Computed values

[the study of adsorption in BEEF-vdW (on RPBE's structures)] BaSn₂ in P3̄m1, (011̄1) face: BEEF-vdW ensemble spread in ΔE_ads(OOH) = 0.39 eV